First-principles data

Zr5Ni2Sb in I4/mcm was studied in r²SCAN, where its calculated density equals 7.23 g cm⁻³, its energy above the lowest-energy combination of other phases equals 79 meV per atom, its cohesive energy equals 5.50 eV atom⁻¹ and its N(E<sub>F</sub>) equals 0.87 per eV per atom. AgAu2TaTe4 in P-42c was studied in r2SCAN+rVV10, where its calculated density equals 8.11 g cm⁻³, its energy above the lowest-energy combination of other phases equals 17 meV per atom and its cohesive energy equals 3.84 eV atom⁻¹. Within r²SCAN, TaSiTe in P4/nmm, tetragonal is found to have a calculated density of 8.61 g cm⁻³, an energy above the lowest-energy combination of other phases of 58 meV per atom, a cohesive energy of 5.36 eV atom⁻¹ and a N(E<sub>F</sub>) of 0.38 per eV per atom. Y<sub>2</sub>O<sub>2</sub>S in Immm, orthorhombic was studied in r²SCAN, where its calculated density equals 4.15 g cm⁻³, its energy above the lowest-energy combination of other phases equals 79 meV per atom and its cohesive energy equals 6.81 eV atom⁻¹. In the lab, Y2O2S (hexagonal, P-3m1) shows a density of 4.9 g/cm³. InSn<sub>2</sub>Te<sub>2</sub>I in Cmcm, orthorhombic was studied in r2SCAN+rVV10, where its calculated density equals 6.14 g cm⁻³, its energy above the lowest-energy combination of other phases equals 43 meV per atom and its cohesive energy equals 3.00 eV atom⁻¹. Within rev-vdW-DF2, Pt<sub>4</sub>Br<sub>7</sub>F<sub>9</sub> in Pm, monoclinic is found to have a calculated density of 6.83 g cm⁻³ and an energy above the lowest-energy combination of other phases of 10 meV per atom. the lead palladium oxide Pb<sub>2</sub>Pd<sub>2</sub>O<sub>7</sub> in Fd-3m, cubic was studied in r²SCAN, where its calculated density equals 8.94 g cm⁻³, its energy above the lowest-energy combination of other phases equals 12 meV per atom, its cohesive energy equals 3.83 eV atom⁻¹ and its N(E<sub>F</sub>) equals 0.28 per eV per atom. Within r²SCAN, B20 RuGe is found to have a calculated density of 10.08 g cm⁻³, an energy above the lowest-energy combination of other phases of 8 meV per atom and a cohesive energy of 5.34 eV atom⁻¹. the strontium ruthenium oxide Sr<sub>4</sub>Ru<sub>3</sub>O<sub>12</sub> in R-3, rhombohedral was studied in r²SCAN, where its calculated density equals 5.93 g cm⁻³, its energy above the lowest-energy combination of other phases equals -2 meV per atom, its cohesive energy equals 5.23 eV atom⁻¹ and its N(E<sub>F</sub>) equals 0.37 per eV per atom. Within r²SCAN, the yttrium rhodium molybdenum oxide YRhMoO<sub>6</sub> in P-31c, trigonal is found to have a calculated density of 5.72 g cm⁻³, an energy above the lowest-energy combination of other phases of 81 meV per atom and a cohesive energy of 5.84 eV atom⁻¹. Within r²SCAN, Hg<sub>4</sub>B<sub>6</sub>O<sub>13</sub> in I-43m, cubic is found to have a calculated density of 7.26 g cm⁻³ and a cohesive energy of 5.07 eV atom⁻¹. Within GGA-PBEsol, Zr3NiPt2In2Te in Imm2 is found to have a calculated density of 9.72 g cm⁻³ and an energy above the lowest-energy combination of other phases of 28 meV per atom. Within r²SCAN, RbCa<sub>2</sub>Th<sub>2</sub>Ti<sub>4</sub>VO<sub>16</sub> in C2/c, monoclinic is found to have a calculated density of 5.64 g cm⁻³, an energy above the lowest-energy combination of other phases of 45 meV per atom and a cohesive energy of 6.70 eV atom⁻¹. Be<sub>2</sub>NiMnAl<sub>2</sub>O<sub>8</sub> in P2<sub>1</sub>/c, monoclinic was studied in r2SCAN+U, where its calculated density equals 4.38 g cm⁻³. Within r²SCAN, intermetallic Ca<sub>4</sub>IrPd in C2/c, monoclinic is found to have a calculated density of 4.66 g cm⁻³, an energy above the lowest-energy combination of other phases of 5 meV per atom, a cohesive energy of 3.72 eV atom⁻¹ and a N(E<sub>F</sub>) of 0.40 per eV per atom. Within B3LYP, Cu<sub>16</sub>SnSi<sub>7</sub>O<sub>24</sub> in Pm, monoclinic is found to have a calculated density of 4.31 g cm⁻³.